Computed values

crystal, space group, functional, net moment [μB/atom]
rhombohedral Ca2YN2, R-3m, r2SCAN+rVV10, 0.00
tetragonal Co2AlGe2, P4/nmm, r2SCAN+rVV10, 0.00
MgTiMoO6, R3, r2SCANh, 0.00
cubic NiCu3Be4, Im-3m, r²SCAN, 0.00
cubic Ca3LaV4O12, Im-3, r²SCAN, 0.00
rhombohedral YAg3Pd3O8, R-3m, r2SCAN+rVV10, 0.00
Ti4WSiB2, I4/mcm, r²SCAN, 0.00
Hg3In6P5S4, I-4m2, GGA-PBEsol, 0.00
orthorhombic GeB3, Imma, HSE, 0.00
rhombohedral LaYSbS, R3m, r²SCAN, 0.00
orthorhombic GeSbSe, Pnna, r2SCAN+rVV10, 0.00
cubic cobalt(II) oxide, Fm-3m, r²SCAN, 0.00
rhombohedral Bi2SbTe, R-3m, r2SCAN+rVV10, 0.00
Rh2Ga9, I4/m, r²SCAN, 0.00
monoclinic MgBeGeSiN4, Pc, r²SCAN, 0.00
rhombohedral ScWN3, R3c, r²SCAN, 0.00
tetragonal LiCdZnInTe4, I-4, r²SCAN, 0.00
orthorhombic Ge4O7F, Imm2, r²SCAN, 0.00
cubic Sc3O4, Pm-3m, GGA-PBEsol, 0.00
Rh8ZnSi3, Pm, r²SCAN, 0.00
orthorhombic NaGeB6, Cmcm, r²SCAN, 0.00
Pd5Cd2In2, I4/mmm, r²SCAN, 0.00
tetragonal CuScOSe, P4/nmm, r²SCAN, 0.00
orthorhombic Sr2PdTiO5, Cmcm, r²SCAN, 0.00